First-principles data

| crystal | symmetry | case | theory | remark | result | measured |
|---|---|---|---|---|---|---|
| Fe | - | (111)-cut slab, ~8 Å thick, outermost Fe replaced by Ag | LDA | - | work function Φ 4.56 eV | - |
| Sn2Ge3S2Te3(010) surface | Cm, monoclinic | 6.2 Å thick film | PBEsol | - | conduction band minimum below the vacuum level 4.21 eV | - |
| Sb3Ga3Se6TeS2 | - | nanosheet | PBE+D3(BJ) | doubtful | E_vac − E_VBM 4.91 eV | - |
| GaAl3P2Sb2 | R3m, rhombohedral | - | PET-OMAD-S (machine-learned potential) | - | cell volume per atom 24.4 Å3/atom | - |
| CsKPdBr4 | Pmmm, orthorhombic | - | r2SCAN | - | Hill shear modulus 6.17 GPa; Young's modulus (Voigt–Reuss–Hill average) 15.65 GPa; ω_max(Γ) of the simulation cell 244.0 1/cm; K2PdBr4–Cs2PdBr4 mixing energy (P4/mmm endmembers as reference) 5.212 meV per atom | - |
| Hf2SnS2Se4 | Cm, monoclinic | - | SevenNet-l3i5+D3(BJ) (machine-learned potential) | - | K0 34 GPa | - |
| InBP2(11-20) surface | R3m, rhombohedral | 5.5 Å thick film | MACE-MPA-0 (machine-learned potential) | - | surface energy 0.11 J/m² | - |
| ordered Al0.75In0.25N | P-43m, cubic | In-site Sn, 1 of 4 replaced | revPBE | doubtful | net magnetic moment of the simulation cell (spin only) 0.292 μ_B; highest spin magnetic moment among all atomic sites 0.008 μ_B | - |
| ordered Ta0.125Nb0.875N | Pmm2, orthorhombic | - | PBEsol | - | lattice parameter a 2.956 Å; unit cell dimension b 5.512 Å; lattice constant c 10.24 Å | - |
| TaVP2(100) surface | Imm2, orthorhombic | 8.1 Å thick film | PBE | - | surface energy 2.70 J/m² | - |
| Zr4CN3 | C2/m | (010) surface, 8.0 Å film | PBEsol | - | average nearest-neighbor distance 2.172 Å; vertical distance between the film's topmost and bottommost nuclei 6.272 Å; shortest interatomic distance 2.067 Å | - |
| C | - | substitutional P impurity in a sheet, 1 of 32 replaced | PBEsol | - | E_vac − E_VBM 4.42 eV | - |
| stishovite (SiO2) | P42/mnm, tetragonal | (001) facet, 9.4 Å thick film | r2SCAN | - | E_vac − E_VBM 7.02 eV | SiO2 (amorphous): ionisation energy 9.4 eV |
| NaYBi | I4/mmm | (100) surface, 4.5 Å film | PBE | - | surface energy 0.68 J/m² | - |
| Cd3TeO6 | P21/c | N substituting for O (site 2 of 3), 8.33% N | mBJ | - | net magnetic moment of the simulation cell (spin only) 1 μ_B; highest spin magnetic moment among all atomic sites 0.609 μ_B | - |
| InGaAl2O6 | R3 | neutral Al vacancy (site 1 of 2), 40-atom cell, from the pure elements | PET-OMat-S+D3(BJ) (machine-learned potential) | - | formation energy E_f 12.19 eV | - |
| LiBeBO3(010) surface | P-1, triclinic | 4.0 Å thick film | PBEsol | - | surface energy 1.32 J/m² | - |
| CrRuCuIn(110) surface | P4mm, tetragonal | 4.5 Å thick film | PBEsol | not the ground state; doubtful | calculated band gap 0.00 eV | - |
| La2Pd2Cd | P4/mbm | (101) surface, 5.3 Å film | PBEsol | doubtful | average DOS within approximately ±0.2 eV of the Fermi level 0.707 states/eV per atom | - |
| Sc2InAlN4 | P2/m, monoclinic | Sc-site Mn (site 1 of 2), ε_biaxial = -0.5%, strain plane (001) in the ordered-cell basis, doping level 1/8 | LDA | - | lattice parameter a 5.281 Å; unit cell dimension b 3.118 Å; lattice constant c 5.355 Å; average distance from the dopant site to its 6 nearest neighbors 2.062 Å; relative change in volume per atom -1.149 % | - |
| TiBiAl2O6 | R3, rhombohedral | - | MACE-MPA-0 (machine-learned potential) | - | elastic constant C44 54.71 GPa; ω_max(Γ) of the simulation cell 682.6 1/cm | - |
| dhcp Pd | P63/mmc | neutral Pd vacancy (site 1 of 2), under +1% of biaxial strain in the (0001) plane, 36-atom cell, from the pure elements | MEAM (force field) | - | formation energy E_f 1.57 eV | - |
| PtPBr | P3m1 | sheet, 3 layers | rSCAN | doubtful | conduction band minimum below the vacuum level 4.71 eV | - |
| K3BaSe2Cl | P4/mmm, tetragonal | - | r2SCAN | - | lattice parameter a 6.551 Å; lattice constant c 6.406 Å | - |
| Cd6SSe4Te | P3m1, trigonal | - | PBE | - | lattice parameter a 4.399 Å; lattice constant c 21.58 Å | - |
| ordered Ge0.25Si0.75 | P3m1, trigonal | neutral vacant Si site (site 7 of 9), cell size N_atoms = 36 | PBEsol | doubtful | net magnetic moment of the simulation cell (spin only) 0.374 μ_B; highest spin magnetic moment among all atomic sites 0.025 μ_B | - |
| WGe(001) surface | P213, cubic | 5.0 Å thick film | PBE | - | surface energy 1.45 J/m² | - |
| SnGeSi | Cm, monoclinic | - | PBE | - | calculated band gap 0.00 eV | - |
| Bi2Sb2SeS3Te2 | - | neutral vacant S site (site 1 of 3) in a sheet, cell size N_atoms = 20 | PBE | - | z_max − z_min of the atomic positions 7.125 Å; mean outward NN displacement Δr around the defect -0.052 Å; largest atomic shift in the host crystal 0.267 Å | - |
| Fe6AlAsN2 | I-42m, tetragonal | neutral Al on the Fe site (13-fold site), 40 atoms per supercell, pure elements as reference | PBEsol | doubtful: it includes the strain energy of another functional's geometry | formation energy E_f 0.66 eV | - |
| δ-CsPbI3(010) surface | - | 9.5 Å thick film | PBEsol | - | average nearest-neighbor distance 3.179 Å; vertical distance between the film's topmost and bottommost nuclei 7.608 Å; shortest interatomic distance 2.989 Å | - |
| ordered In0.2Ga0.8Sb(11-20) surface | R3m, rhombohedral | 6.6 Å thick film | PBE | - | E_vac − E_VBM 4.56 eV | - |